B4PAs2Sb (Pmm2) by SCAN+rVV10 -> electron effective mass 0.32 m_e
YGaN$_{2}$ (P$\bar{4}$m2, #115) by GLLB-SC -> electron effective mass 0.24 m_e